Computed values

Rb2HfF4Br2 [C2/m] by DFT (r2SCAN) (remark: doubtful) -> hole mass (harmonic mean over directions) 5.776 m_e
AgLaPdPtAl2 [P2/m], (1,1) superlattice by optB88-vdW -> density of states within about 0.4 eV of the Fermi level 0.526 states/eV per atom
Ge4SSe3 [Pm] by r2SCAN+rVV10 -> formation energy -0.23 eV per atom
TaIr3 [P6_3/mmc] by hybrid DFT (HSE06) -> density of states within about 0.4 eV of the Fermi level 0.259 states/eV per atom
Hf2Zr2CN2 [I-4m2], (1,1) superlattice by LAK -> theoretical band gap 0.00 eV
Re2AlGaSi2 [P4mm], (1,1) superlattice by PET-OMAD-S (machine-learned potential) -> shear modulus (Hill average) 145.2 GPa, Young's modulus (Hill average) 351.6 GPa, highest zone-centre vibration of the computed cell 472.0 cm⁻¹, Poisson's ratio (Hill average) 0.210, longitudinal speed of sound in a polycrystal 6.058 km/s, transverse speed of sound in a polycrystal 3.668 km/s
CsAuSeS [P2/m], (4,4) superlattice by DFT (r2SCAN) (remark: doubtful) -> hole mass (harmonic mean over directions) 1.337 m_e
FeCo2Ni2Pt [Amm2], 1 + 1 superlattice by EAM (force field) -> volume 11.4 Å³ per atom